Simulation summary

Ga2Al3N4P (space group R3m), neutral nitrogen vacancy (VN) (site 2 of 4), 30-atom simulation cell / mBEEF / electronic DOS in a window of about ±0.4 eV centered on the Fermi energy: 0.126 states/eV per atom